First-principles data

Task: estimate the r2SCAN with HSE06 band edges result for Nd vacancy in Na5Nd4Si4O16F [I-4] (remark: further charges may be stable; 4f levels left out).
Answer: transition level ε(0/1−) measured from the VBM 1.15 eV, transition level ε(0/1−) measured down from the CBM 5.18 eV, transition level ε(2−/3−) measured from the VBM 2.61 eV and transition level ε(2−/3−) measured down from the CBM 3.71 eV

Q: What does r2SCAN give for the (201) Ti$_{3}$VN$_{4}$ surface [Cmmm] (top layer Ti$_{3}$VN$_{4}$, then Ti$_{3}$VN$_{4}$)?
A: The out-of-plane displacement of outer nitrogen atoms (positive away from the slab centre) is 0.05 Å, the out-of-plane displacement of outer titanium atoms (positive away from the slab centre) is -0.11 Å and the out-of-plane displacement of outer vanadium atoms (positive away from the slab centre) is -0.13 Å.

Q: What does HSE06 give for the Hf-vacancy pair (HfSi–VSi) in alpha-quartz silicon dioxide (remark: the host may rearrange around Hf_Si–v_Si(-1); Hf_Si–v_Si can rearrange into a lower defect)?
A: The pair binding energy (energy released on pairing) for Fermi level in the middle of the gap is 3.84 eV.

Task: estimate the HSE06 result for the (010) Bi$_{4}$GeS$_{7}$ surface [Cm] (top layer Bi$_{4}$GeS$_{7}$, then Bi$_{4}$GeS$_{7}$, from the bulk band edges).
Answer: ionization potential (IP) 5.2 eV

Task: estimate the HSE06 result for the (112) Ti$_{2}$Pt$_{2}$AlSb surface [I$\bar{4}$2d] (top layer AlSb, then Pt, from the bulk band edges).
Answer: ionization potential (IP) 5.2 eV

Q: What does r2SCAN with HSE06 band edges give for H at an interstitial site (H$_{i}$) in tetragonal zirconium dioxide?
A: The transition level ε(1+/1−) measured from the VBM is 4.00 eV and the transition level ε(1+/1−) measured down from the CBM is 1.70 eV.

Q: What does HSE06 give for Sb on Cu's site in CuSbS3 [R-3] (remark: further charges may be stable)?
A: The transition level ε(2+/1+) measured from the VBM is 0.83 eV, the transition level ε(2+/1+) measured down from the CBM is 0.04 eV, the transition level ε(1+/0) measured from the VBM is 0.87 eV and the transition level ε(1+/0) measured down from the CBM is 0.00 eV.

Q: What does HSE06 give for the (112) tetragonal Rb$_{2}$KScF$_{6}$ surface (top layer 2 F, then F, from the bulk band edges)?
A: The electron affinity χ is 0.7 eV.